First-principles data

## (C6O2Cl4)(Cl2) [P-1, no. 2]
r2SCAN+D4 results
energy of formation: -0.23 eV per atom

## YZn2 [Imma, no. 74]
DFT-r2SCAN results
density: 6.17 g/cm³
energy above competing phases: -52 meV/atom
cohesive energy: 2.81 eV/atom
states at Fermi level: 0.53 per eV per atom

## WC-type ZrS [P-6m2]
DFT-PBE results
net moment: 0.00 μB per atom

## K2Bi3 [Fmmm, no. 69]
r2SCAN+rVV10 results
net moment: 0.00 μB per atom

## Ir2S3 [Pbcn, no. 60]
r2SCAN+rVV10 results
density: 10.19 g/cm³
cohesive energy: 5.40 eV/atom
expt.: density = 10.2 g/cm³ (orthorhombic, 298 K), cohesive energy = 5.06 eV per atom

## Li2AuP [Pnma, no. 62]
DFT-HSE06 results
energy of formation: -0.65 eV per atom

## Y2Co3P4 [P-4m2]
DFT-r2SCAN results
remark: the magnetic order is undecided
net moment: 0.08 μB per atom

## MnNi3N [Pm-3m, no. 221]
DFT-PBE results
calculated band gap: 0.00 eV

## Mn2SeS [P-6m2], transition: Néel
r2SCAN linear response, mean field results
mean-field Néel temperature by linear response: 711 K

## Rh3Sn [I4/mmm, no. 139]
DFT-PBE results
energy of formation: -0.24 eV per atom

## Na2TeO4 [P2/c, no. 13]
DFT-PBE results
energy of formation: -1.34 eV per atom
expt.: Na2TeO4 (phase not stated): formation enthalpy = -313 kcal/mol, or -1.94 eV/atom (298 K)

## GaMoO3 [R-3, no. 148]
r2SCAN+U results
volume: 10.8 Å³ per atom

## Cs2GeTe3O12 [R-3m, no. 166]
DFT-r2SCAN results
net moment: 0.00 μB per atom

## CrMnGaC [P63mc, no. 186]
DFT-PBE results
net moment: 0.50 μB per atom

## KMnO4 [I41/a, no. 88]
DD-RSH-CAM results
calculated band gap: 5.48 eV

## Tl2Hg2PdCl8 [C2/m, no. 12]
r2SCAN+rVV10 results
share of Tl s in the valence edge: 4 %